GaF3(01-12) carrying one additional GaF3 formula unit, reaction GaI* + F* + SiI4(g) → GaI2* + SiFI3(g) at the added Ga atom (originally bonded to 6 F), surface area of 2.01 nm² per cell by r2SCAN+rVV10 (remark: not checked against measurements) → ligand-uptake reaction energy -0.90 eV
six-coordinate site of α-AlF3(01-12), reaction Al(CH3COO)2* + F* + CH3COOH(g) → Al(CH3COO)3* + HF(g) at a top Al atom (originally bonded to 6 F), surface area of 1.92 nm² per cell by r2SCAN+rVV10 (remark: not checked against measurements; a state may be metastable) → ligand-uptake reaction energy 0.15 eV
HfO2(-111) (monoclinic, fluorinated surface, 18.3 F/nm²), reaction HfCl3* + F* + SiCl4(g) → HfCl4* + SiFCl3(g) at a top Hf atom (originally bonded to 6 F; already out on the surface, 6.3 Å from its lattice site), rebuilt surface structure, A_cell = 1.31 nm² by HSE06-D3(BJ)//r2SCAN+rVV10 (remark: not checked against measurements; a state may be metastable; includes a rearrangement of the surface; the surface has many rebuilt forms, and lower ones may exist; the surface is metastable, as it has a lower form) → ligand-uptake reaction energy -0.07 eV
ZrF4(-111) in the β phase, reaction ZrI3* + F* + HI(g) → ZrI4* + HF(g) at a top Zr atom (originally bonded to 6 F), surface area of 1.80 nm² per cell by ωB97M-V//r2SCAN+rVV10 (remark: not checked against measurements) → ligand-uptake reaction energy 1.21 eV
clean Y2O3(111), bixbyite (D5_3) structure, reaction YCl3* + CH3CN(g) → YCl3(CH3CN)* at a top Y atom (originally bonded to 5 O), surface area of 1.94 nm² per cell by rev-vdW-DF2//r2SCAN+rVV10 (remark: not checked against measurements; a state may be metastable) → ligand-uptake reaction energy -0.08 eV